{"formula": "Sr3PtGa3Ge2", "sg": "P-62m, No. 189", "case": "(10-10) slab, 12.4 Å thick film", "xc": "HSE12s", "work function [eV]": 2.70}